Crystal & Symmetry & observed & Theory & Formation enthalpy [eV per atom] \\
\hline
ZrVO4 & C2/c & - & r2SCAN+U & -3.15 \\
O3-NaScO$_2$ & - & - & r2SCAN & -3.11 \\
tetragonal Mo5 Ta6 Ti1 & P4/mmm & - & r2SCAN+rVV10 & -0.14 \\
tetragonal Mo1 Ni8 & I4/mmm & - & PBEsol & -0.06 \\
triclinic Cl2 Cu1 & P-1 & Cl2 Cu1 (C2/m): formation enthalpy = -218 kJ/mol (298 K) & r2SCAN+rVV10 & -0.73 \\
6H-BaRuO3 & P63/mmc & - & r2SCAN & -2.04 \\
orthorhombic Co1 Fe1 Y1 & Imma & - & r2SCAN & -0.07 \\
monoclinic Bi2 Cl1 Cu1 Se3 & C2/m & - & r2SCAN+rVV10 & -0.50 \\
TcCuAl2 & Fm-3m & - & r2SCAN & -0.30 \\
monoclinic Ga2 O7 Si2 & C2/c & - & r2SCAN & -2.56 \\
hexagonal C2 Hf1 Mo1 & P6$_3$/mmc & - & r2SCAN & -0.64 \\
Nb5S4 & I4/m & - & r2SCAN & -1.02 \\